Calculated properties

r2SCAN+SOC run on Rh8Sn(100) surface (#139), 8.1 Å film finished: specific surface energy = 2.36 J/m²
hybrid DFT (HSE06) run on Pd3In(311) surface (#221), 3.6 Å film (remark: doubtful: it includes the strain energy of another functional's geometry) finished: specific surface energy = 1.43 J/m²
DFT (PBEsol) run on LiSnAs(10-11) surface (#166), 7.2 Å film finished: specific surface energy = 0.44 J/m²
DFT (PBEsol) run on K2NaBi (P63/mmc), (10-10) surface, 14.8 Å film finished: specific surface energy = 0.48 J/m²
vdW-DF2 run on SrMnZrN3(110) surface (#11), 9.0 Å film (remark: doubtful: it includes the strain energy of another functional's geometry) finished: specific surface energy = 0.97 J/m²
DFT-LDA run on Ag5Se2S (Imm2), (100) surface, 8.8 Å film (remark: doubtful: it includes the strain energy of another functional's geometry) finished: specific surface energy = 0.38 J/m²
optB88-vdW run on Mg2RuGa(10-10) surface (#194), 11.2 Å film (remark: doubtful: it includes the strain energy of another functional's geometry) finished: specific surface energy = 1.57 J/m²
r2SCAN+SOC run on strontium fluorotitanate(11-20) surface (#166), 3.6 Å film (remark: doubtful: it includes the strain energy of another functional's geometry) finished: specific surface energy = 0.28 J/m²
DFT (PBEsol) run on Mg4PtCu(100) surface (#97), 12.8 Å film finished: specific surface energy = 1.22 J/m²
hybrid DFT (HSE06) run on AgCu7(100) surface (#139), 7.3 Å film (remark: doubtful: it includes the strain energy of another functional's geometry) finished: specific surface energy = 1.28 J/m²
DFT (r2SCAN) run on LaRu(11-20) surface (#194), 7.3 Å film finished: specific surface energy = 1.21 J/m²
DFT (r2SCAN) run on BaLa2Co(11-20) surface (#164), 4.1 Å film finished: specific surface energy = 0.68 J/m²
DFT (r2SCAN) run on Ba2MoO4(001) surface (#139), 20.2 Å film finished: specific surface energy = 0.50 J/m²
PET-MAD-S 1.6 (machine-learned potential) run on ScAu2Zn(110) surface (#225), 6.9 Å film finished: specific surface energy = 1.17 J/m²
DFT (PBEsol) run on BaGa2Ge2(10-11) surface (#164), 13.4 Å film finished: specific surface energy = 0.42 J/m²
DFT-LDA run on SrAu2ZnSn (I-4m2), (100) surface, 8.8 Å film (remark: doubtful: it includes the strain energy of another functional's geometry) finished: specific surface energy = 1.11 J/m²
MACE-MPA-0 (machine-learned potential) run on Mo2Ni(101) surface (#140), 5.5 Å film finished: specific surface energy = 2.53 J/m²
PET-MAD-S 1.6 (machine-learned potential) run on InAl3P2Sb2(11-20) surface (#160), 4.2 Å film finished: specific surface energy = 0.53 J/m²
DFT (PBEsol) run on Ni2AuInSb(11-20) surface (#156), 4.2 Å film finished: specific surface energy = 1.06 J/m²
HISS run on La3Co2Ge4(010) surface (#12), 8.3 Å film (remark: doubtful: it includes the strain energy of another functional's geometry) finished: specific surface energy = 1.39 J/m²
DFT (r2SCAN) run on Ca2GaSi(110) surface (#38), 8.9 Å film finished: specific surface energy = 0.88 J/m²
MACE-MPA-0 (machine-learned potential) run on Ca2Cu2Sn(010) surface (#15), 8.4 Å film finished: specific surface energy = 0.72 J/m²
DFT-LDA run on NbW2Mo4(110) surface (#69), 5.1 Å film (remark: doubtful: it includes the strain energy of another functional's geometry) finished: specific surface energy = 3.56 J/m²
r2SCAN+SOC run on Zr4RuRh(101) surface (#123), 15.6 Å film (remark: doubtful: it includes the strain energy of another functional's geometry) finished: specific surface energy = 2.05 J/m²